compound  space group  theory  mean linear thermal expansion at 300 K by a learned potential [10⁻⁶/K]  mean linear thermal expansion from 300 to 1000 K by a learned potential [10⁻⁶/K]  mean Grüneisen parameter at 300 K by a learned potential
IrTh₂Ge₂  C2/m, No. 12  PET-MAD, quasi-harmonic to first order (on a structure that the potential relaxed and DFT didn't)  9.1  9.3  1.63